First-principles data

formula, space group, case, method, result
CaNiN, P4/mmm, under uniaxial strain of -1.6% in the [001] direction, DFT-r2SCAN, "density of states within about 0.2 eV of the Fermi level 0.447 states/eV per atom; mean Fermi velocity 5.058 10⁵ m/s; energy relative to the unstrained cell 5.984 meV/atom; uniaxial stress, positive in tension -8.550 GPa"
Ta₃Ag, Pm3̄n, -, LDA (VWN), density of states within about 0.2 eV of the Fermi level 1.416 states/eV per atom
NbB4, Immm, -, optB88-vdW, density of states within about 0.2 eV of the Fermi level 0.309 states/eV per atom
Fe₃Co₃Pd₂, P4mm, 3 GPa, DFT-r2SCAN, density of states within about 0.2 eV of the Fermi level 0.451 states/eV per atom; spin polarisation near the Fermi level -45.05 %; largest spin moment on one atom 3.126 μB
TiTaGe₂Si₂, F222, -, optB88-vdW, density of states within about 0.2 eV of the Fermi level 0.344 states/eV per atom
Mn₆ZnSnN₂, P4/mmm, under uniaxial strain of +2% in the [100] direction, DFT-r2SCAN, "density of states within about 0.2 eV of the Fermi level 0.515 states/eV per atom; spin polarisation near the Fermi level -47.98 %; largest spin moment on one atom 3.561 μB; energy relative to the unstrained cell 2.726 meV/atom; uniaxial stress, positive in tension 3.240 GPa"
TiZrTaSe6, P3m1, -1.5% biaxial strain in the (0001) plane, rVV10, "density of states within about 0.2 eV of the Fermi level 0.413 states/eV per atom; energy relative to the unstrained cell 4.170 meV/atom; mean in-plane stress, positive in tension -2.037 GPa"
Y₄Au₂ZnGa, R3̄m, -, r2SCAN+rVV10, density of states within about 0.2 eV of the Fermi level 0.612 states/eV per atom
Hf₃Pt, Cmcm, -, DFT-HSE06, density of states within about 0.2 eV of the Fermi level 0.742 states/eV per atom
SrMg5Pb2O, Cm, -, DFT (LDA), density of states within about 0.2 eV of the Fermi level 0.304 states/eV per atom
CrRh₃, Pm3̄m, under uniaxial strain of +1.2% in the [111] direction, DFT-PBEsol, "density of states within about 0.2 eV of the Fermi level 0.920 states/eV per atom; mean Fermi velocity 4.898 10⁵ m/s; spin polarisation near the Fermi level 38.89 %; largest spin moment on one atom 1.703 μB; energy relative to the unstrained cell 2.902 meV/atom; uniaxial stress, positive in tension 6.093 GPa"
Ta₅Mn₄Fe, P4/mmm, 16 GPa, TPSS, density of states within about 0.2 eV of the Fermi level 0.363 states/eV per atom; spin polarisation near the Fermi level 39.18 %; largest spin moment on one atom 0.822 μB